We ran ωB97X-D3(BJ) on the gas-phase ligand exchange CuI + Al(N(CH3)2)3 → Cu(N(CH3)2) + Al(N(CH3)2)2I and found that its Cu-N bond length in the first product (bond formed by the reaction) is 1.83 Å, its first-product Mayer bond order for the newly created Cu–N bond is 0.94, its Cu Hirshfeld charge (first product) is 0.36 e, its d(Al–I) of the new bond in the second product is 2.46 Å, its Mayer bond order of the new Al-I bond in the second product is 1.13 and its q(Al) (Hirshfeld, second product) is 0.52 e.